Computed values

CrN3VZr (P3m1), -0.75% (0001) biaxial strain
functional: r²SCAN
remark: doubtful
orbital contribution to the magnetic moment of the most magnetic element: -0.020 μ_B
strain energy: 1.741 meV/atom
average of the two in-plane principal stresses (tension taken as positive): -3.784 GPa

CoFe2Ge (F-43m), +2% (110) biaxial strain
functional: PBEsol
orbital contribution to the magnetic moment of the most magnetic element: 0.035 μ_B
strain energy: 10.49 meV/atom
average of the two in-plane principal stresses (tension taken as positive): 7.181 GPa

Al2Co3Ti (P4/mmm)
functional: PBEsol
orbital contribution to the magnetic moment of the most magnetic element: 0.007 μ_B
Poisson's ratio ν_H in the Hill approximation: 0.301
isotropic aggregate V_P: 6.873 km s⁻¹
isotropic aggregate V_S: 3.670 km s⁻¹
θ_D from the mean sound velocity: 536.7 K

CoAu2Pd (P4/mmm)
functional: WC
orbital contribution to the magnetic moment of the most magnetic element: 0.063 μ_B

AgFePt2 (P4/mmm)
functional: N12
orbital contribution to the magnetic moment of the most magnetic element: 0.058 μ_B

MnPd2Co (I4/mmm)
functional: LDA
orbital contribution to the magnetic moment of the most magnetic element: 0.021 μ_B

AlCo3 (Pm-3m), (001) in-plane biaxial strain of +3%, no out-of-plane cell relaxation
functional: PBEsol
orbital contribution to the magnetic moment of the most magnetic element: 0.093 μ_B
strain energy: 23.91 meV/atom
average of the two in-plane principal stresses (tension taken as positive): 10.91 GPa

FeMn2Sn (P4/mmm)
functional: LDA
orbital contribution to the magnetic moment of the most magnetic element: 0.039 μ_B

MnFe2Pt (I-4m2), on the lattice of MoFe2Pt
functional: r²SCAN
remark: doubtful
orbital contribution to the magnetic moment of the most magnetic element: 0.088 μ_B

Pt3Ni4Cu (I4/mmm)
functional: rVV10
orbital contribution to the magnetic moment of the most magnetic element: 0.031 μ_B
Poisson's ratio ν_H in the Hill approximation: 0.328
isotropic aggregate V_P: 4.630 km s⁻¹
isotropic aggregate V_S: 2.344 km s⁻¹
θ_D from the mean sound velocity: 330.3 K

NbMnRuGa (F-43m), -1.5% biaxial strain in the (001) plane
functional: LDA
orbital contribution to the magnetic moment of the most magnetic element: 0.038 μ_B
strain energy: 6.423 meV/atom
average of the two in-plane principal stresses (tension taken as positive): -4.848 GPa

FePtPdNi (I-4m2)
functional: PBEsol
orbital contribution to the magnetic moment of the most magnetic element: 0.081 μ_B

TaCo (Pm-3m), -3% biaxial strain in the (001) plane
functional: r²SCAN
remark: not the ground state; doubtful
orbital contribution to the magnetic moment of the most magnetic element: 0.089 μ_B
strain energy: 28.20 meV/atom
average of the two in-plane principal stresses (tension taken as positive): -10.51 GPa

NbCoNiAl (F-43m), -1.5% biaxial strain in the (001) plane, other dimensions held
functional: PBEsol
orbital contribution to the magnetic moment of the most magnetic element: 0.020 μ_B
strain energy: 8.704 meV/atom
average of the two in-plane principal stresses (tension taken as positive): -6.845 GPa

FeNi3 (I4/mmm)
functional: LDA
orbital contribution to the magnetic moment of the most magnetic element: 0.065 μ_B

FeGaNi2 (P4/mmm)
functional: r²SCAN
remark: doubtful
orbital contribution to the magnetic moment of the most magnetic element: 0.046 μ_B